We ran r2SCAN meta-GGA on La2RhAu (space group P21/m) and found that its bandwidth of hyperbolic dispersion is 0.00 eV, its chroma √(a*² + b*²) is 2, its CIE L* is 76, its CIELAB red–green component is -1, its b* component in CIE L*a*b* color space is -2 and its minimum plasma energy over polarizations is 3.54 eV.
We ran HSE06 hybrid DFT on Mg3MoO6 (space group R-3) and found that its calculated minimum vertical gap between the valence and conduction bands is 3.94 eV and its calculated band gap including spin-orbit coupling is 3.81 eV.
When Sc6InS3 (space group P21/m) is calculated with r2SCAN meta-GGA (remark: the magnetic order is undecided), the largest site-resolved magnetic moment is 0.21 μ_B, the net magnetization is 0.00 T, the abs(P(EF)) is 0.00 % and the energy change from FM to the most stable non-FM ordering is -2 meV per magnetic atom.
When silver gallium telluride (space group I-42d) is calculated with AMSET without the carriers' screening of phonons (r2SCAN's bands fitted to HSE06's, with spin-orbit coupling), the relative contribution of polar optical phonons to hole scattering in the pure crystal at 600 K is 92 %, the p-type power factor anisotropy at 600 K (AMSET, best-axis peak over worst-axis value at the same doping) is 1.1, the peak thermoelectric power factor (PF) for holes along the most favorable axis calculated with AMSET at 600 K is 19.4 μW/(cm K²), the AMSET electrical conductivity at 600 K for a hole concentration of 10¹⁹ cm⁻³ is 69 S/cm and the AMSET-calculated mobility at 600 K for a hole concentration of 10¹⁹ cm⁻³ is 43 cm²/(V s).
We ran HSE06 hybrid DFT on HgZnSeS (space group R3m) (temperature: 300) and found that its κL along c at 300 K (HSE06, phonon BTE) is 2.84 W/mK.
We ran r2SCAN+rVV10 on CuIn3As2Se2 (space group P-4m2) and found that its total magnetic moment per atom is 0.00 μB per atom.
When MgTi3 (space group P63/mmc) is calculated with DFT (PBEsol), the V/N is 17.4 Å³ per atom.
When MgZn3O4 (space group Cm) is calculated with AMSET without the carriers' screening of phonons (r2SCAN's bands fitted to HSE06's, with spin-orbit coupling), the relative contribution of polar optical phonons to hole scattering in the pure crystal at 900 K is 91 %, the p-type power factor anisotropy at 900 K (AMSET, best-axis peak over worst-axis value at the same doping) is 2.1, the peak thermoelectric power factor (PF) for holes along the most favorable axis calculated with AMSET at 900 K is 8.7 μW/(cm K²), the AMSET electrical conductivity at 900 K for a hole concentration of 10¹⁹ cm⁻³ is 1 S/cm and the AMSET-calculated mobility at 900 K for a hole concentration of 10¹⁹ cm⁻³ is 1 cm²/(V s).
We ran r2SCAN meta-GGA on Na2In3Ge (space group P3m1) and found that its rms electron velocity at the Fermi level is 6.41 10⁵ m/s, its plasma frequency along the a axis is 3.73 eV, its intraband plasma frequency for b-axis polarisation is 3.73 eV and its intraband plasma frequency for c-axis polarisation is 2.95 eV.
When FePd7 (space group I4/mmm) is calculated with r2SCAN meta-GGA, the ρ_calc is 11.34 g/cc, the decomposition energy ΔEd (compound minus competing phases) is 5 meV atom⁻¹ and the cohesive energy per atom is 4.28 eV atom⁻¹.
When SrV4S8 (space group R3m) is calculated with time-dependent r2SCAN, the TDDFT principal electron energy-loss peak position is 21.3 eV.
We ran r2SCAN meta-GGA on ThIr2Ge2 (space group P4/nmm) and found that its V/N is 18.4 Å³ per atom.
When α-Cu3V2O8 (space group P-1) is calculated with r2SCAN+U with independent particles and r2SCAN+U's gap, the spread of the absorption onset energy E_onset between polarisations is 0.41 eV, the electronic contribution to the relative permittivity at the independent-particle level is 5.49 and the linear absorption coefficient at a wavelength of 589 nm is 2.62 per μm.
When ordered GeSe0.75S0.25 (space group P-1) is calculated with AMSET without the carriers' screening of phonons (r2SCAN's bands fitted to HSE06's, with spin-orbit coupling), the p-type Seebeck coefficient S (10¹⁹ cm⁻³, 600 K, AMSET) is 447 μV/K, the polar optical phonon scattering rate of holes in the pure crystal at 600 K is 111.9 per ps, the relative contribution of polar optical phonons to hole scattering in the pure crystal at 600 K is 87 % and the AMSET electrical conductivity at 600 K for a hole concentration of 10¹⁹ cm⁻³ is 22 S/cm.
When silicon dicarbodiimide (space group Pn-3m) is calculated with BSE on r2SCAN, the N K-edge XLD is 0.00 Mb and the energy of the first N K-edge peak below the conduction band minimum (BSE) is 3.6 eV.
We ran r2SCAN meta-GGA on TbScGe (space group I4/mmm) (remark: 4f moments left out) and found that its largest site-resolved magnetic moment is 0.26 μ_B, its net magnetization is 0.15 T, its abs(P(EF)) is 49 % and its energy change from FM to the most stable non-FM ordering is 13 meV per magnetic atom.